Calculated properties

Task: estimate the DFT-r2SCAN result for SrCaAuZn (Amm2).
Answer: mean atomic volume 28.0 Å³ per atom